We ran r²SCAN on ScPdAu₆ (space group C2/m, monoclinic) (remark: metallic, and in good metals electrons carry most of the heat) and found that its Pugh's ratio B/G is 4.93, its P-wave velocity V_P is 3.43 km s⁻¹, its transverse elastic wave velocity v_t is 1.37 km s⁻¹, its average sound speed v_avg is 1.55 km s⁻¹, its Debye temperature θ_D is 179 K and its κ_L,min is 0.51 W m⁻¹ K⁻¹.

We ran r2SCAN+U on Li₂FeW₂O₈ (space group P1̄, triclinic) and found that its absolute value of the spin moment μ_S at the Fe site (SOC included) is 3.42 μB.

When SmMoO₄Br (space group P1̄, triclinic) is calculated with r²SCAN, the average Sm Bader charge is 2.26 e, the average Mo Bader charge is 2.76 e, the average O Bader charge is -1.08 e and the average Br Bader charge is -0.70 e.

When Mg₃Ni₂Sn₂ (space group R3̄m, rhombohedral) is calculated with r²SCAN, the CIE 1976 lightness is 79, the a* (CIELAB colour) is -2, the CIELAB b* is 3 and the chroma (C*_ab) is 4.